{"formula": "CsCl-type LiPd", "sg": "Pm3̄m, #221", "case": "neutral palladium vacancy", "xc": "r2SCAN with the RPA's correction", "palladium vacancy energy E_vac with the random-phase approximation (RPA) correction [eV]": 1.09}
{"formula": "Sr5Bi2Te2S6", "sg": "P-3m1", "case": "(0001) surface", "xc": "r2SCAN+rVV10", "VBM depth below vacuum [eV]": 5.90}
{"formula": "tetragonal Hg4 Mg1 Te5", "sg": "I4̄m2, #119", "case": "interstitial iodine atom", "xc": "r2SCAN+rVV10", "ΔV on adding one I atom [Å^3]": 42.2, "total magnetic moment of the cell with one extra I atom relative to the pristine cell [μ_B]": 0.00}
{"formula": "Ba3TiO5", "sg": "I4/mcm", "xc": "hybrid DFT (HSE06)", "calculated minimum direct energy gap [eV]": 4.13}